{"formula": "SrZnCuGe2", "sg": "I-4m2", "xc": "DFT-PBEsol", "remark": "without LO-TO splitting", "highest-frequency Γ mode without LO–TO splitting [cm^-1]": 225}